Computed values

formula, case, method, remark, result
α-cristobalite SiO₂(101) with 4.9 Q3 silanols per nm², "etch step (*O)3Si(OH) + FNO(g) → (*O)3SiF + OH(NO)(g) (FNO replacing OH), 1.63 nm² cell", transition-state theory on rev-vdW-DF2//r²SCAN+rVV10, r2SCAN+rVV10 missed its lab check on barriers; a lower path may exist, "base-10 logarithm of the forward rate per unoccupied site in s⁻¹, from the gas at 1 Torr, 25 °C -4.0; base-10 logarithm of the forward rate per unoccupied site in s⁻¹, from the gas at 1 Torr, 250 °C -2.0; base-10 logarithm of the forward rate per unoccupied site in s⁻¹, from the gas at 1 Torr, 600 °C -0.7; log10 of the rate constant (s⁻¹) from the adsorbed state at 25 °C 0.9; log10 of the rate constant (s⁻¹) from the adsorbed state at 250 °C 5.5; log10 of the rate constant (s⁻¹) from the adsorbed state at 600 °C 8.0"
Si(100)-(2×1):Cl with one Cl on each dimer atom, "etch step Cl2(g) → Cl (held as an anion, near the surface but with no covalent bond to it) + Cl (on the site's own Si and its neighbour Si), with the surface's Si-Si parted (the first reaction of Cl2 near the Si-Si back bond of (*Si)2(*SiCl)SiCl), 1.18 nm² cell", transition-state theory on HSE06-D3(BJ)//r²SCAN+rVV10 with a ωB97M-V cluster correction, r2SCAN+rVV10 missed its lab check on barriers; another bond may react more easily, "base-10 logarithm of the forward rate per unoccupied site in s⁻¹, from the gas at 1 Torr, 25 °C -11.8; base-10 logarithm of the forward rate per unoccupied site in s⁻¹, from the gas at 1 Torr, 250 °C -5.7; base-10 logarithm of the forward rate per unoccupied site in s⁻¹, from the gas at 1 Torr, 600 °C -2.3; log10 of the rate constant (s⁻¹) from the adsorbed state at 25 °C -4.9; log10 of the rate constant (s⁻¹) from the adsorbed state at 250 °C 2.1"
"Si0.5Ge0.5(100), with OH on each dimer's Si and H on its Ge, on alternate sides of the row", "etch step (*Ge)(*GeH)(*Si)Si(OH) + H2O(g) → (*Ge)(*GeH)Si(OH)2 + *SiH (H2O breaking the Si-Si back bond), at the Si that starts bonded to O at 1.66, Si at 2.36, Ge at 2.40 and Ge at 2.47 Å, whose 2.36 Å bond breaks, 1.22 nm² cell", transition-state theory on rev-vdW-DF2//r²SCAN+rVV10, r2SCAN+rVV10 missed its lab check on barriers; one random arrangement of the alloy, log10 of the forward rate per vacant site (s⁻¹) from the gas at a reactant partial pressure of 1 Torr and 25 °C -15.5; log10 of the forward rate per vacant site (s⁻¹) from the gas at a reactant partial pressure of 1 Torr and 250 °C -8.2; log10 of the forward rate per vacant site (s⁻¹) from the gas at a reactant partial pressure of 1 Torr and 600 °C -4.2; log10 of the rate constant in s⁻¹ for reaction from the adsorbed state at 25 °C -14.5; log10 of the rate constant in s⁻¹ for reaction from the adsorbed state at 250 °C -3.1; log10 of the rate constant in s⁻¹ for reaction from the adsorbed state at 600 °C 3.0